Computed values

a (001)-oriented Ta₂Rh₂In surface in I4/mmm (8.4 Å thick film) was studied in TM, where its work function equals 4.59 eV.

A neutral I-on-S antisite defect (I(S)) (site 1 of 2) in ZrS₂I₂ in C2/m (30-atom supercell) was studied in N12-SX, where its calculated widest gap near the Fermi level equals 1.378 eV, its calculated gap between filled and empty levels equals 1.378 eV, its net spin moment of the cell equals 1 μB and its largest spin moment on one atom equals 0.374 μB.

A neutral F vacancy (3-fold site) in Cs2SbOF5 in I4mm (36-atom cell) was studied in r2SCAN+D4, where its calculated widest gap near the Fermi level equals 1.633 eV and its calculated gap between filled and empty levels equals 1.447 eV.

An atomically thin sheet of HfPt₄S₂Se₈ in Cm (2-layer-thick film) was studied in r2SCAN meta-GGA (remark: doubtful), where its electron affinity equals 4.81 eV.

Within r2SCAN meta-GGA, ScPdCu₃Ni in R3m is found to have a formation energy of -0.37 eV/atom.

A neutral V vacancy in VHfNbC3 in P3m1 (24-atom cell) was studied in r2SCAN meta-GGA, where its mean outward shift of the defect site's first shell of neighbours equals 0.072 Å and its largest shift of a host atom equals 0.122 Å.

Within HSE06 hybrid DFT, a neutral Zn vacancy (site 4 of 6) in Zn8SSe7 in P1 (32-atom cell) (remark: doubtful: the moment doesn't fit the electron count, so bands are partly filled on this k-mesh) is found to have a calculated widest gap near the Fermi level of 2.288 eV, a calculated gap between filled and empty levels of 0.000 eV, a net spin moment of the cell of 0.765 μB and a largest spin moment on one atom of 0.262 μB.

a (110)-oriented Ta₃MoSi₂ surface in Fmm2 (6.5 Å thick film) was studied in HSE12s+SOC, where its density of states within about 0.2 eV of the Fermi level equals 0.434 states/eV per atom.

Ni₃Ge₄ in C2/m was studied in DFT (PBEsol), where its bulk modulus equals 145 GPa.

I substituting for Te (3-fold site) in Mo3Te4 in R-3 (1 in 16) was studied in TM, where its calculated widest gap near the Fermi level equals 0.695 eV and its calculated gap between filled and empty levels equals 0.000 eV. Experiment gives undoped Mo3Te4 (hR15, R-3) a band gap of 0 eV (a metal, no gap).

Within TPSS, Na₃AsS₄ in Pmn2₁ is found to have an onset of strong absorption (10 per μm) of 3.254 eV, a reflectance at 589 nm of 12.47 %, a refractive index at 589 nm of 2.092, an extinction coefficient at 589 nm of 0.000, a refractive index at 193 nm of 2.640 and an extinction coefficient at 193 nm of 1.155.

Within HSE06 hybrid DFT, the (110) surface of CrRh8 in I4/mmm (11.3 Å film) is found to have a calculated band gap of 0.00 eV.

Within HSE12s, a (001) film of SrCuSn2 (about 9 Å thick, with Pb for the outermost Sn) is found to have a work function of 3.94 eV.

An atomically thin sheet of HfSn₂PtSe₈ was studied in r2SCAN meta-GGA, where its ionization potential equals 6.00 eV.

Fe₁₃Ir₃ in P4/mmm was studied in DFT (PBEsol), where its bulk modulus equals 212 GPa.

Within HSE06 hybrid DFT, a (100)-oriented MoNi₈ surface in I4/mmm (3.7 Å thick film) is found to have a density of states within about 0.2 eV of the Fermi level of 0.241 states/eV per atom, a spin polarisation near the Fermi level of -28.77 % and a largest spin moment on one atom of 0.881 μB.

TiCoSi₄ in R-3m was studied in HSEsol, where its calculated band gap equals 0.00 eV.

Within optPBE-vdW, a neutral O interstitial (Oᵢ) in BaCu in R-3m (supercell size: 28 atoms, chemical potential limit: Ba-rich) (remark: doubtful: it includes the strain energy of another functional's geometry) is found to have a formation energy of -4.86 eV.

Within r2SCAN meta-GGA, BaAgBiTe₃ in P2₁/m is found to have a calculated widest gap near the Fermi level of 0.943 eV and a calculated gap between filled and empty levels of 0.943 eV.

A neutral Fe vacancy in Mg2FePd9 in P4/mmm (48-atom cell, from the pure elements) was studied in DFT (PBEsol), where its formation energy equals 1.76 eV.

A neutral Hf vacancy in HfTi3P2 in I4mm (30-atom cell) was studied in r2SCAN meta-GGA, where its mean outward shift of the defect site's first shell of neighbours equals -0.018 Å and its largest shift of a host atom equals 0.035 Å.

Within HSE06 hybrid DFT, a neutral Pt vacancy (site 4 of 4) in Pt9AuCu2 in P4/mmm (48-atom cell, from the pure elements) (remark: doubtful: it includes the strain energy of another functional's geometry) is found to have a formation energy of 1.33 eV.

Within r2SCAN meta-GGA, a neutral La vacancy (V(La)) (site 2 of 2) in CaLa₃Te₄ in P6₃/mmc (64-atom supercell) is found to have a density of states within about 0.4 eV of the Fermi level of 0.535 states/eV per atom.

Within TM, a (10-10)-oriented Ga₂AlSb₃ surface in P6₃mc (11.2 Å thick film) is found to have an ionization potential of 4.63 eV.

Within r2SCAN meta-GGA, Cd₂OSe in Pnma is found to have a lattice constant a of 6.099 Å, a lattice constant b of 3.807 Å and a lattice constant c of 14.00 Å.

A neutral Sc vacancy (V(Sc)) in Na₂LiScCl₆ in R3 (40-atom supercell) was studied in DD-RSH-CAM (remark: doubtful), where its calculated widest gap near the Fermi level equals 4.830 eV.

C substituting for N (site 5 of 7) in Hf4Ti3N7 in R3m (4.76% C) was studied in TASK, where its density of states within about 0.4 eV of the Fermi level equals 0.322 states/eV per atom.

A neutral N-on-P antisite defect (N(P)) in In₂Al₂N₃P in Pm (32-atom supercell) was studied in r2SCAN meta-GGA, where its mean outward shift of the defect site's first shell of neighbours equals -0.287 Å and its largest shift of a host atom equals 0.332 Å.

Ca₄As₇P in Cm was studied in r2SCAN+rVV10 (remark: doubtful: it includes the strain energy of another functional's geometry), where its formation energy equals -0.86 eV/atom.

Within r2SCAN meta-GGA, As substituting for O (site 1 of 5) in Ba2TiSnO6 in Pmm2 (1 in 24) is found to have a substitution energy of 8.18 eV.

Within HSE12s, ScGaN₂ in C2/m is found to have a calculated smallest direct gap of 2.702 eV.

Within DFT-LDA, a neutral K vacancy (V(K)) (6-fold site) in K₄CdCl₆ in R-3c (44-atom supercell) is found to have a net spin moment of the cell of 0.946 μB and a largest spin moment on one atom of 0.061 μB.